Computed values

Calculations on the reaction AlCpI2* → AlCpI* + I* on Al-terminated θ-CuAl2(001) with rev-vdW-DF2 (remark: this method missed its lab check) yield a transition-state energy referenced to the vapour-phase reactant of -1.95 eV.

With PBEsol ΔSCF on r2SCAN+rVV10 geometries, we obtain for a Si atom (in Cl2HSi; bonded to H and 2 Cl, and to Ni of the surface) of reacted SiHCl3 (split into Cl2HSi (on Ni) and Cl (on Al and Ni)) on clean NiAl(110) surface (coverage 1.08 per nm²) (remark: its lab check passed, but had no case like this; other products may be lower) a binding energy of the Si 2p3/2 photoemission line (zero at the Fermi level, calibrated using one measured line) of 100.99 eV.

Calculations on an O atom (neighbours Ga at 1.86 Å (which has 4 O), Ga at 1.94 Å (3 O), Zn at 1.94 Å (4 O); 3.08 Å from the defect) at an O vacancy (charge 0; the missing O was bonded to 1 Ga and 2 Zn; nearest metals Ga at 1.4 Å, Zn at 1.6 Å, Zn at 2.2 Å, Ga at 3.1 Å and Ga at 3.5 Å) in amorphous gallium-zinc oxide (1:1 Ga:Zn) with LAK on r2SCAN geometries (remark: such values missed their lab check; a learned potential made the glass) yield a NQCC C_Q for ¹⁷O of 3.80 MHz and a ηQ of 0.74.

In experiments on NTi (Fm-3m), the work function is 4.6 eV. With LDA on rescaled PBEsol geometries, we obtain for a (113)-oriented surface of cubic NTi (No. 225) (unreconstructed, vicinal to N-ended (111), lowest-energy edge termination in PBEsol at midway chemical potentials, whose least coordinated atom is N with 3 neighbours, with 0.33 fewer N atoms per period than the crystal and its terraces would have) (remark: not checked against measurements) a work function of 4.80 eV.

Calculations on an Al_Si center in α-quartz O2Si (charge +1, spin 1, about C2 symmetry, nucleus: Si with 4 O at 1.60 to 1.61 Å, 3.73 Å from the atom with the most spin, mean of 2 alike) with DD-PBE0 on HSE06 geometries (remark: HSE06, which gave the structure, may spread the hole too far) yield an atomic spin population (Voronoi partitioning) of 0.000 electrons.

Calculations on the etch step *Hf + *OH + HF(g) → *Hf-F + H2O(g) (HF turning OH into H2O; once the site has reacted with 1 HF) on bare amorphous HfO2 (1.19 nm² cell) with r2SCAN+rVV10 (remark: not checked against measurements; one patch of a glass that a learned potential made) yield an adsorption energy of the reactant in the initial state, negative when bound of -0.57 eV, an energy of reaction between the separated reactants and the separated products of -0.11 eV, an energy of reaction from the isolated reactants to the adsorbed products, without desorption of -0.63 eV and a product desorption energy of 0.52 eV.

Calculations on N2H4* → NH2NH* + H* on Ru(0001) precovered with 5.9 NH/nm² (1.02 nm² cell) with RPBE//rev-vdW-DF2 (remark: any barrier to entering the layer is left out) yield a transition-state energy referenced to the vapour-phase reactant of 0.46 eV.

With r2SCAN+rVV10, we obtain for Co6 cluster on Al(111) (lowest form found, unreacted with the surface) (remark: this method missed its lab check; a larger cell may hold a lower, longer shape; rests on an intact structure that is metastable against reacting with the surface; the reference is hcp Co, though this method puts fcc lower) an energy per metal atom referenced to the bulk phase of the metal of 0.94 eV.

Calculations on the BH(a) → B(a) + H(a) dissociation step on the Mo(321) facet with optB88-vdW//rev-vdW-DF2 (remark: not checked against measurements) yield a surface reaction energy ΔE, each adsorbate in its own cell of -0.02 eV.

Calculations on the aqueous cleavage of the Si-O bond of SiF3-OSi(OSiH3)3 (a cluster model of SiO2) by HF2⁻ (3 further explicit waters, etchant at 1 mol/L, associative path) with ωB97M-V/C-PCM//B3LYP-D4 (remark: this method missed its lab check; rough, as its top isn't a saddle) yield a largest free energy barrier at 25 °C measured from the reactants or any preceding minimum of 32.1 kJ/mol and a base-10 logarithm of the per-bond Eyring rate in s⁻¹ at 25 °C and an etchant concentration of 1 mol L⁻¹ of 7.2.

With rev-vdW-DF2//r2SCAN+rVV10, we obtain for the etch step Cl2(g) → Cl (near the surface, with no covalent bond to it) + Cl (on a further Si), with none of the surface's bonds parted (the first reaction of Cl2 near the Si-Ge back bond of (*Ge)SiCl3; once the site has reacted with 2 Cl2; Ge in place of three of the site's Si neighbours) on Si(100)-(2×1):Cl with one Cl on each dimer atom (1.18 nm² cell) (remark: not checked against measurements; includes the strain of a crowded layer; the product is barely a minimum) a reaction energy from the separated reactants to the product of 0.99 eV.

Calculations on gaseous Se(SiMe3)F (name: fluoro(trimethylsilyl)selenium) with ωB97M-V without VV10//ωB97X-D3(BJ) yield a μ_tot of 3.14 D.